Calculated properties

Formula & Symmetry & System & Method & Remark & Result \\
\hline
Heusler Pd2MnSn(100) surface & - & MnSn-terminated, with 2 Pd beneath and, on the other side, terminated by 2 Pd, with MnSn beneath & r2SCAN & - & surface energy γ̄ (mean of top and bottom surfaces) 1.44 J m⁻²; average isotropic surface stress (positive = tensile) 1.8 N/m \\
Nb2Mn3Ni(0001) surface & P6_3/mmc, #194 & terminated by half a layer of Ni, with Nb beneath & r2SCAN & - & mean tensile surface stress (τ11 + τ22)/2 -0.9 N/m \\
delta-tantalum(III) nitride & Fm-3m, #225 & dilute W dopant & r2SCAN & it replaces Ta & enthalpy of dissolution per solute atom at saturation 1.75 eV; volume change of the host lattice -1.0 Å³ per solute atom \\
CaAgScS3 & P21/m & Zr on Sc's site, in the growth that favours it most & r2SCAN with HSE06 band edges & - & formation energy ΔEf with the Fermi level at the center of the bandgap 0.49 eV \\
Rb3Sc2Cl9(10-11) surface & R-3c, #167 & terminated by Cl (out of RbCl3), with RbCl2 (out of RbCl3), Sc, Cl, RbCl, Cl, Sc, RbCl3, RbCl3 and Sc beneath, from the bulk band edges & r2SCAN+rVV10 & - & electron affinity χ 3.54 eV \\
dimagnesium cobalt pentahydride(101) surface & P4/nmm, #129 & Mg2H3-terminated, with 2 H beneath, from the bulk band edges & r2SCAN & - & ionization potential 3.11 eV \\
ScTiSbO6 & P-31c, #163 & point defect V_Sc & r2SCAN with HSE06 band edges & further charges may be stable & (3+/2+) CTL above the VBM 0.61 eV; (3+/2+) CTL below the CBM 3.82 eV; (2+/+) CTL above the VBM 1.03 eV; (2+/+) CTL below the CBM 3.41 eV; (+/3-) CTL above the VBM 1.24 eV; (+/3-) CTL below the CBM 3.20 eV \\
GeAs2Se4 & R-3m & (10-17) surface, ending in half a plane of GeAs2Se2 over Se, from the bulk band edges & HSE06 & - & ionization potential 5.08 eV \\
NiSc7Br12(31-42) surface & R-3, #148 & Sc-terminated, with NiSc5Br12 beneath, from the bulk band edges & HSE06 & - & electron affinity χ 3.07 eV \\
RbSbO2(11-1) surface & C2/c, #15 & O-terminated, with Sb beneath & r2SCAN & - & perpendicular relaxation of the outermost oxygen atoms away from the slab's central plane -0.42 Å \\
α-iron tetraphosphide & - & point defect Se_P, site 4e at 0.07 0.72 0.86, in the growth that favours it most & r2SCAN with HSE06 band edges & further charges may be stable & defect formation energy ΔHD,q (q = +1, EF = EV) -0.19 eV; defect formation energy ΔHD,q (q = 0, EF = EV) 1.73 eV \\
zinc dioxide & Pa-3, #205 & point defect F_O & r2SCAN with HSE06 band edges & further charges may be stable & N_unpaired (q = 0) 1; N_unpaired (q = -1) 0.00 \\
Nb4N5 & I4/m, #87 & point defect V_N⁰, site 8h at 0.19 0.59 0, N-rich & r2SCAN & - & formation enthalpy 2.44 eV \\
hexagonal digallium trisulfide & - & point defect Ga_i, in the growth that favours it most & r2SCAN with HSE06 band edges & - & formation energy ΔEf with the Fermi level at the center of the bandgap 2.11 eV \\
Sr2IrO5(100) surface & Pnma, #62 & terminated by half a layer of O, with Sr, O and SrIrO2 beneath, from the bulk band edges & HSE06 & - & ionization potential 5.76 eV \\
CaPd2Si2 & I4/mmm & (101) surface, ending in half a plane of Ca over Pd & r2SCAN & - & perpendicular relaxation of the outermost calcium atoms away from the slab's central plane -0.20 Å \\
Ag2In2TeSe3 & C2 & F on Te's site, in the growth that favours it most & r2SCAN+rVV10 with HSE06 band edges & - & defect formation energy ΔHD,q (q = +1, EF = EV) 0.72 eV; defect formation energy ΔHD,q (q = 0, EF = EV) 1.63 eV; defect formation energy ΔHD,q (q = -1, EF = EV) 2.62 eV \\
4H-carborundum & - & Ge_Si–H_i pair & HSE06 & - & net spin moment at charge +1 0 μB; net spin moment at charge -1 0 μB \\
Nd4PmTm3Se8 & R-3m, #166 & point defect V_Nd⁰, site 9e at 0.5 0 0, Nd-rich & r2SCAN+rVV10 & - & energy of formation with atoms fixed at their unrelaxed positions 1.17 eV \\
SrSnO3 & Imma & (011) surface, ending in O over Sn, from the bulk band edges & HSE06 & - & electron affinity χ 5.07 eV \\
Ca2Ti3O8 & C2/m & (100) surface, ending in Ca over 4 O & r2SCAN & - & specific surface energy 1.09 J m⁻² \\
Ca2Ge3O8 & C2/m & Co on Ge's site, site 2a at 0 0 0 & r2SCAN with HSE06 band edges & - & ZPL (h⁺ capture at q = -1) 2.57 eV; structural relaxation energy after a defect of charge -1 captures a hole 0.73 eV; ⟨ħω⟩ (h⁺ capture, initial q = -1) 71 meV; lower limit on the Huang–Rhys factor for hole capture by a center of charge -1 10.2; classical activation energy for non-radiative capture of a hole by the defect with charge -1 1.17 eV; Eem (radiative h⁺ capture, initial charge -1) 1.85 eV \\
rock-salt calcium monoselenide(110) surface & Fm-3m, #225 & CaSe-terminated, with CaSe beneath & r2SCAN+rVV10 & - & specific surface energy 1.03 J m⁻² \\
Ba2Mg0.75Zn0.25TeO6 & Fm-3m & random alloy & r2SCAN & - & average Mg–O nearest-neighbor distance 2.13 Å; average Zn–O nearest-neighbor distance 2.13 Å \\
V0.5Nb0.5Pt2 & Immm & random alloy & r2SCAN & - & mixing energy 8.1 meV/atom; regular solution parameter Ω 0.097 eV per shared site; net spin magnetic moment per atom 0.00 μ_B/atom; ρ_calc 16.83 g/cm3; volume in excess of the Vegard's law prediction 0.1 % \\
Cu2GaAlSe2S2 & C2, #5 & point defect F_S & HSE06 & - & (+/-) CTL above the VBM 1.28 eV; (+/-) CTL below the CBM 0.89 eV \\
Pd3B & Pnma, #62 & point defect V_B⁰, B-rich & r2SCAN & - & energy of formation with atoms fixed at their unrelaxed positions 1.09 eV; change in net magnetisation 0.0 μB \\
RuAsTe & P2_1/c, #14 & point defect V_As & r2SCAN with HSE06 band edges & further charges may be stable & (+/0) CTL above the VBM 0.39 eV; (+/0) CTL below the CBM 1.25 eV; (0/-) CTL above the VBM 0.74 eV; (0/-) CTL below the CBM 0.89 eV \\
Ba6Ga2O(010) surface & P2_1/c, #14 & Ba-terminated, with Ba and Ga beneath & r2SCAN & - & specific surface energy 0.35 J m⁻² \\
La5Nb2O12 & C2/m, #12 & interstitial La (La_i) diffusion, ion charge: 3, path: the easiest & r2SCAN on a learned potential's paths & - & diffusion energy barrier 1.91 eV \\
EuCdPb & P63mc & dilute Pd solute & r2SCAN & it replaces Cd & enthalpy of dissolution per solute atom at saturation 0.09 eV; volume change of the host lattice -12.1 Å³ per solute atom \\
ScAlGe(010) surface & Cmcm, #63 & terminated by half a layer of Al, with Ge beneath & r2SCAN & - & perpendicular relaxation of the outermost aluminum atoms away from the slab's central plane -0.33 Å \\